Simulation summary

α-cristobalite SiO2(101) with a single-silanol density of 4.9 nm⁻², reaction O-AlCl(OH)* + H2O → O-Al(OH)2* + HCl (co-reactant's ligand exchange; following O-H* + AlCl3 → O-AlCl2* + HCl and then O-AlCl2* + H2O → O-AlCl(OH)* + HCl; the grafted Al is bonded to one O and one OH of the surface), 1.63 nm² cell
functional: transition-state theory on r²SCAN+rVV10
remark: this method missed its lab check on barriers; a higher saddle may lie on the way; the products lie above the transition state
log10(r/s⁻¹) per free site from the gas at 1 Torr and 200 °C: 1.3
log10(r/s⁻¹) per free site from the gas at 1 Torr and 300 °C: 1.3
log10(r/s⁻¹) per free site from the gas at 1 Torr and 400 °C: 1.4
log10 of the rate constant (s⁻¹) for reaction from the adsorbed state at 100 °C: -0.6
log10 of the rate constant (s⁻¹) for reaction from the adsorbed state at 200 °C: 2.2
log10 of the rate constant (s⁻¹) for reaction from the adsorbed state at 300 °C: 4.0

a-Si3N4 with NH2 and NH surface densities of 4.3 and 4.3 nm⁻², band of the Hf-N stretch of N bonded to two C and Hf (mixed with the torsion of CH3 bonded to N; one mode per cell) at the reacting site after the step N-H* + Hf(NMe2)4 → N-Hf(NMe2)3* + HNMe2, 1.2 nm² cell
functional: DFT-PBEsol
remark: one small patch, and a learned potential made the glass; the product may have lower forms
average length of the stretching bonds: 2.074 Å

N1 Nb2 in P-31m, Cl bound to the Nb vacancy, Cl next to 5 Nb and 4 N
functional: DFT-r2SCAN
QTAIM atomic charge q(Cl): -0.77 e
Cl Bader volume: 16.8 Å³

vacant O site near the interface of (001)-oriented monoclinic ZrO2 on amorphous SiO2, 0.6 Å into the amorphous SiO2 from interface 2, at a site bonded to 1 Si + 1 Zr
functional: HISS
remark: one site in one model; the same calculation in HSE06 missed its lab check
effective electron correlation energy, U_eff, of the defect in charge state 0: 1.78 eV
effective electron correlation energy, U_eff, of the defect in charge state -1: 0.69 eV

2H-MoS2 in P63/mmc, Mo-site Re, net spin 0 μB at charge +1 and 1 μB at charge 0
functional: HSE06 + one-dimensional multiphonon theory
remark: the carrier changes its orbital on the way; other routes probably dominate; such values missed their lab check badly, and real capture can be far faster
direct nonradiative multiphonon hole capture cross section at room temperature, initial charge state 0: 2.4e-21 cm²
direct nonradiative multiphonon hole capture cross section at T = 150 K, initial charge state 0: 3.8e-24 cm²
direct nonradiative multiphonon hole capture cross section at T = 450 K, initial charge state 0: 7.6e-20 cm²
nonradiative hole capture coefficient at room temperature, direct multiphonon emission, for a centre initially in charge state 0: 3.4e-14 cm³/s
local Arrhenius activation energy of the cross-section for capturing a hole at charge 0, near 300 K: 0.24 eV

the gas-phase oxidative addition Pt(CH3)2(CO)2 + GeH4 → PtH(GeH3)(CH3)2(CO)2
functional: transition-state theory with Eckart tunneling on PBE0-D3(BJ)//ωB97X-D3(BJ)
remark: the same calculation in ωB97M-V missed its lab check on rates; may be far slower at low pressure
log10 k_HPL at 100 °C (k in cm³/molecule/s): -25.2
log10 k_HPL at 200 °C (k in cm³/molecule/s): -22.8
log10 k_HPL at 300 °C (k in cm³/molecule/s): -21.2
log10 k_HPL at 400 °C (k in cm³/molecule/s): -20.0

Hf1 O4 Zr1 in Pc, Hf-site Ag, polar orthorhombic phase, Hf and Zr in alternate (001) planes, charge 0, spin 1/2, about C1 symmetry, nucleus: O with 2 Zr at 2.09 to 2.10 Å, 1 O at 2.20 Å, 1 Ag at 2.53 Å and 1 Hf at 2.69 Å, with the most spin
functional: DFT-HSE06
¹⁷O hyperfine coupling (Axx + Ayy + Azz)/3: -43.4 MHz
uniaxial hyperfine constant b of the oxygen-17 nucleus (A∥ = a + 2b): -92.2 MHz
nuclear quadrupole coupling constant of ¹⁷O: -9.97 MHz
asymmetry parameter of the electric-field-gradient (EFG) tensor: 0.23
spin density integrated over the atom's Voronoi cell: 0.572 electrons
atomic s spin population ρs (PAW sphere): 0.009 electrons

anatase TiO2(001) hydroxylated to 4.7 terminal OH groups/nm², C atom (bonded to H, C and N; 2.3 Å above the adsorbate-free surface's top heavy atom) of intact adsorbed imidazole, coverage 0.78 per nm²
functional: r²SCAN ΔSCF on r²SCAN+rVV10 geometries
remark: not checked against measurements; the real surface's full reconstruction is left out
core-level C 1s binding-energy shift (relative to C bonded to H, C and N in gaseous imidazole, 1.37 and 1.37 Å from its heavy neighbours): 0.27 eV
initial-state part of the C 1s shift (relative to C bonded to H, C and N in gaseous imidazole, 1.37 and 1.37 Å from its heavy neighbours): 1.50 eV
final-state (screening) part of the C 1s shift (relative to C bonded to H, C and N in gaseous imidazole, 1.37 and 1.37 Å from its heavy neighbours): -1.23 eV

a-GaZnO (Ga:Zn = 2:1), Zn atom (neighbours O at 1.89, 1.93 and 1.96 Å; nearest metal Zn at 2.90 Å; 2.07 Å from the defect) at an O vacancy (charge +1; the missing O was bonded to 2 Ga and 1 Zn; nearest metals Ga at 1.7 Å, Ga at 1.7 Å, Zn at 2.1 Å, Zn at 3.6 Å and Zn at 3.8 Å)
functional: HSE06 on r²SCAN geometries
remark: not checked against measurements; a learned potential made the glass; the isotropic part lacks core polarization; this form is never the stable one in HSE06
isotropic value of the ⁶⁷Zn hyperfine A tensor: -2.0 MHz
zinc-67 principal hyperfine parameter A of smallest magnitude: 3.9 MHz
⁶⁷Zn hyperfine tensor eigenvalue of second-largest magnitude: -4.2 MHz
⁶⁷Zn HFC tensor principal value of greatest magnitude: -5.9 MHz

Ga on Ni's site in amorphous Ni50Zr50, mean over sites
functional: PBEsol on r²SCAN geometries
remark: not checked against measurements; a learned potential made the glass; only 2 sites gave a value
substitution energy relative to bulk Ga and bulk Ni: 0.02 eV

monoclinic HfO2 in P21/c, Si on Hf's site next to interstitial Cu, charge +1, atom: O with 1 Si at 1.89 Å, 1 Cu at 2.05 Å and 2 Hf at 2.19 to 2.39 Å, 1.9 Å from the defect
functional: DFT-r2SCAN
ground-state Bader charge of O: -1.42 e
Δq_Bader(O) relative to the pristine bulk: -0.12 e

Al(CH3)2 + RuCl2(CO)3 → Al(CH3)2Cl + RuCl(CO)3 reaction with all species adsorbed on Al/Ru-terminated RuAl(110)
functional: rev-vdW-DF2
remark: this method puts whole depositions too far uphill
ΔE of reaction with adsorbates at infinite separation: -0.67 eV

clean In0.5Ga0.5As(110) slab, surface Ga atom (bonded to 3 As, and to Cl of the adsorbate; 0.7 Å below the adsorbate-free surface's top heavy atom) beside intact adsorbed Cl2, coverage 0.69 per nm²
functional: r²SCAN ΔSCF on r²SCAN+rVV10 geometries
remark: its lab check passed, but had no case like this; the alloy is an ordered stand-in; at best metastable, as a reacted form is lower
Ga 2p3/2 relative binding energy (substrate line set to zero): 0.26 eV
ΔBE_initial(Ga 2p3/2) vs. substrate peak: 0.09 eV
final-state term of ΔEB(Ga 2p3/2) relative to the substrate peak: 0.17 eV

Cu replacing Ti at the Σ5 [001] tilt boundary with symmetric (210) boundary planes in NaCl-structure TiN, one solute atom per 0.80 nm²
functional: DFT-PBEsol
remark: not checked against measurements
change in Griffith work of interfacial separation per solute atom (Rice-Wang, negative if embrittling), solute at the energetically preferred site on either fracture surface: -0.65 eV

reaction Ru(Me-amd)2(CO)2* + H* → Ru(Me-amd)(CO)2* + HMe-amd* on Ru(10-15) precovered with 11.8 H per nm², 1.69 nm² cell, HMe-amd: N,N'-dimethylacetamidine, Me-amd: N,N'-dimethylacetamidinate
functional: optB88-vdW//rev-vdW-DF2
remark: the same calculation in rev-vdW-DF2 missed its lab check on clean surfaces' barriers; an adsorbed state may be short-lived; the barrier may be far too high, as the path may not begin at the reactant's lowest pose; the barrier may be too low, as DFT didn't follow the whole path; DFT didn't follow the whole path
reaction barrier referenced to the separately adsorbed reactants: 1.97 eV

wurtzite AlN in P63mc, As on N's site, net spin 1 μB at charge +3 and 2 μB at charge +2
functional: DFT-r2SCAN
remark: the spin is unsure; a lower electronic state was found; one charge would lose its carrier to a band; such values missed their lab check
Franck–Condon shift dFC in charge state +3, from the geometry of charge state +2: 0.60 eV
Franck–Condon shift dFC in charge state +2, from the geometry of charge state +3: 2.66 eV

C_Si close to the SiO2–Si3N4 interface, 1.8 Å into the amorphous SiO2 from interface 2, at a site bonded to 1 N + 3 O, Fermi level at the VBM of amorphous Si3N4, against graphite and Si
functional: HISS
remark: one site in one model; includes a wider rearrangement of the stack; its depth differs with its charge; not checked against measurements
ΔEf, charge state -1: 10.39 eV
ΔEf, charge state -2: 13.91 eV

Ga1 In1 O4 Zn1 in R3m, In-site Ag, ordered model, neutral, 2 unpaired electrons, 1e20 defects/cm³, averaged over directions
functional: HSE06 (partly with r²SCAN force constants) + T-matrix and Boltzmann transport
remark: the same calculation in r2SCAN missed its lab check; leaves out scattering by the defect's spin or reorientation; the change in the bonds probably reaches beyond the atoms calculated; the real, disordered material conducts heat much less well
kL (T = 300 K, boundary scattering length 20 nm): 5.67 W/(m·K)
kL (T = 300 K, boundary scattering length 100 nm): 10.1 W/(m·K)
kL (T = 300 K, boundary scattering length 1000 nm): 16.8 W/(m·K)

initially bare Mo(100), after adsorbing 10.1 Br per nm², removal of one surface atom as MoBr5(g), 0.79 nm² cell
functional: rev-vdW-DF2//r²SCAN+rVV10
remark: not checked against measurements; an upper bound; r2SCAN+rVV10's magnetism here may be an artefact
E_removal (easiest site found, any ligands from the surface): 7.45 eV

(Mg, W)-codoped w-GaN with Mg on 37.5% and W on 12.5% of cation sites, stress-free, one quasi-random Ga24Mg18W6N48 cell, lowest unconstrained path found for polarization reversal in 48 formula units
functional: HSE06 on r²SCAN+rVV10 geometries
calculated electronic band gap (at the transition state): 1.0 eV

diamond cubic Si in Fd-3m, Gd on Si's site, charge +1, Gd relaxed off the site
functional: r²SCAN + T-matrix
remark: not checked against measurements
first (lowest) phonon-scattering resonance frequency, from phase shifts, whether sharp or broad: 1.3 THz

cubic Sc2O3 in Ia-3, O-site N next to an O monovacancy, in its lowest form at each charge
functional: DFT-r2SCAN
remark: not checked against measurements
relaxation volume in charge state 0: 2.8 Å³

the aqueous cleavage of the Si-N bond of Si(CH3)(NH2)2-NHSiH3 (a cluster model of SiCN) by water (helped by NH3), 3 further explicit waters, etchant at 1 mol/L, associative path
functional: PBE0-D3(BJ)/SMD//B3LYP-D4
remark: this method missed its lab check; ωB97M-V's Si-N barriers are far below those from measured etch rates
overall free-energy barrier ΔG‡ (25 °C, largest climb from the reactants or any earlier minimum): 71.1 kJ/mol
log₁₀(k_TST/s⁻¹) per bond (25 °C, [etchant] = 1 M): 0.3

hydroxylated (-111) surface of monoclinic ZrO2 with 4.5 bridging OH groups per nm², surface Zr atom (bonded to 6 O, and to N of the adsorbate; 1.4 Å below the adsorbate-free surface's top heavy atom; one of 2 alike) beside intact adsorbed Zr(NEtMe)4, coverage 0.75 per nm²
functional: r²SCAN ΔSCF on r²SCAN+rVV10 geometries
remark: its lab check passed, but had no case like this; its calibration, in a metal, may not carry over; a bond of the surface opens; less sure for a transition metal in a compound
Zr 3d5/2 core-level binding energy (CLBE, from the surface's pre-adsorption vacuum level, aligned to one measured peak): 186.02 eV

elementary step AlCl3* → AlCl2* + Cl* on CoAl(110) (Al/Co termination, Co precoverage 17.6 nm⁻²), 0.91 nm² cell
functional: optB88-vdW//rev-vdW-DF2
remark: the same calculation in rev-vdW-DF2 missed its lab check on clean surfaces' barriers; an adsorbed state may be short-lived; it may split as it lands; no saddle was found on the path; further bonds break past the saddle
maximum energy along the proposed reaction path, relative to the adsorbed reactant: 0.20 eV

*Si3H8 → *SiH3SiH2 + *SiH3 on CoSi(100) (Co/Si-terminated, Si precoverage 13.7 nm⁻²), 1.17 nm² cell
functional: optB88-vdW//rev-vdW-DF2
remark: the same calculation in rev-vdW-DF2 missed its lab check on clean surfaces' barriers
activation energy from the adsorbed reactant: 1.11 eV
Ea,rev (from separately adsorbed products): 2.36 eV
transition-state energy relative to the gas-phase reactant: 0.42 eV

amorphous oxide with a metal composition of In:Ga:Zn = 3:1:1, O atom (neighbours Ga at 1.87 Å (which has 4 O), In at 2.18 Å (5 O), In at 2.26 Å (3 O), In at 2.34 Å (6 O); 2.45 Å from the defect) at an O vacancy (charge 0; the missing O was bonded to 2 In and 1 Ga; nearest metals In at 1.4 Å, Ga at 1.8 Å, In at 2.9 Å, In at 3.3 Å and Zn at 3.5 Å)
functional: LAK ΔSCF on r²SCAN geometries
remark: not checked against measurements; a learned potential made the glass; includes a lasting rearrangement of the glass
O 1s binding energy relative to the average for oxygen in the defect-free film: 0.61 eV

additional rhodium atom in the amorphous TiO2 matrix, Fermi level at mid-gap
functional: PBEsol on r²SCAN geometries
remark: not checked against measurements; a learned potential made the glass
stable charge state q: 3 e

gas-phase ligand exchange Pt(CH3)2(cod) + AlI3 → Pt(CH3)(cod)I + Al(CH3)I2, cod: 1,5-cyclooctadiene
functional: ωB97X-D3(BJ)
relative entropy of the transition state with respect to the separated reactants at 298 K and 1 bar, singlet pathway: -201.1 J/(mol K)
zero-point contribution to the transition-state enthalpy relative to the separated reactants, singlet path: 3.8 kJ/mol

unsaturated As bond with As, Ga and In back-bonds, one each, near the interface of Al2O3 on As-terminated In0.5Ga0.5As(001), 1.4 Å into the In0.5Ga0.5As from interface 2, the lower As-terminated (001) face of In0.5Ga0.5As against Al2O3, total charge 0, reaction: among the atoms of As-H + HF, a step that breaks As-H, As-H and Al-F and forms As-F and H-H
functional: r²SCAN+rVV10 + transition-state theory with a kT/h prefactor
remark: one path at one site in one model; a more direct path may be much lower; more than one step, with one saddle converged; not checked against measurements
decadic logarithm of the forward rate constant in 1/s, corrected for zero-point energy, at 125 °C: -13.6
decadic logarithm of the forward rate constant in 1/s, corrected for zero-point energy, at 400 °C: -2.5

perovskite cell of 8 SrTiO3 units with co-substitution of 4 Sr by Ca and 4 Ti by Zr, one quasi-random cell, stress-free, space group P1, pseudocubic axes a ≤ b ≤ c
functional: DFT (LDA)
remark: the same calculation in PBEsol on the r2SCAN+rVV10 structure missed its lab check
ε∞ along a: 5.31
bb component of the electronic dielectric tensor: 5.26
ε∞ (E ∥ c): 5.26

Y2O3 (amorphous), one H2 molecule, at one cell's bottleneck, in a ring of 4 Y and 4 O atoms, centred 1.95 Å from the nearest atom of the undisturbed glass, closest contact H to O 1.77 Å
functional: PBE0-D3(BJ) on r²SCAN+rVV10 geometries
remark: not checked against measurements; a learned potential made the glass; for the intact gas, which may also react with the glass
activation energy of permeability (peak of the lowest-barrier path across the glass, gas-phase reference): 0.54 eV
diffusion activation energy ED (maximum along the most favourable pathway through the glass, measured from the most stable site): 0.56 eV